Calculations on Sc(CH3CH(CH2)CH3)I2 adsorbed on Al/Sc-terminated Al3Sc(111) with rev-vdW-DF2 yield a d_max(C-C) within the adsorbate of 1.54 Å, an adsorbate Sc–H bond length of 2.20 Å and a longest Sc–I bond in the adsorbed species of 2.93 Å.
With rev-vdW-DF2, we obtain for TaCpN(CO) adsorbed on N-terminated ε-TaN(10-11) a d_max(C-C) within the adsorbate of 1.43 Å, an adsorbate C–O bond length of 1.34 Å and an adsorbate Ta–N bond length of 2.05 Å.